Simulation summary

crystal	symmetry	case	method	DOS within ~0.4 eV of E_F [states/eV per atom]	energy difference ΔE with respect to the unstrained lattice [meV/atom]	mean in-plane normal stress in the tension-positive convention [GPa]
monoclinic Si₇C	C2/m	+1.5% biaxial strain in the (001) plane	r²SCAN	0.063	5.843	3.497